| formula | case | functional | remark | bond length Ge-H [Å] | shortest bond length Ge-Ge [Å] | longest bond length Ge-Ge [Å] | bond length Ge-In (to the adsorbate) [Å] |
|---|---|---|---|---|---|---|---|
| Si0.5Ge0.5(100) surface with OH bound to the Si atom and H to the Ge atom of each dimer, on alternating sides of the row | surface Ge atom (bonded to H and 2 Ge, and to In of the adsorbate; 1.3 Å below the adsorbate-free surface's top heavy atom) beside reacted InMe3 (split into C2H6In (on Ge and O) and CH3 (on Si)), adsorbed at a surface density of 0.82 × 10¹⁴ per cm² | r²SCAN+rVV10 | one random arrangement of the alloy; other products may be lower | 1.56 | 2.46 | 2.49 | 2.67 |